Calculated properties

According to r2SCAN, tetragonal B2Ca2InRh5 in P4/mbm has a reflectance (450 nm) of 42 %, a reflectance (550 nm) of 46 %, a reflectance (633 nm) of 50 % and a reflectance (650 nm) of 50 %.